an In dangling bond (backed by two P and one O) near the interface of Al2O3 on In-terminated InP(001) (0.4 Å into the InP from interface 2, the lower cation-terminated (001) face of InP against Al2O3, total charge +1, reaction: In-H + H on an anion → bare In + H2) was studied in r²SCAN + transition-state theory with a kT/h prefactor (remark: one path at one site in one model; not checked against measurements), where its log10 kf (kf in s⁻¹, ZPE-corrected) at 125 °C equals 5.5, its log10 kf (kf in s⁻¹, ZPE-corrected) at 400 °C equals 8.8, its zero-point-corrected log10 of the reverse reaction rate in s⁻¹ at 125 °C equals 8.8 and its zero-point-corrected log10 of the reverse reaction rate in s⁻¹ at 400 °C equals 10.7.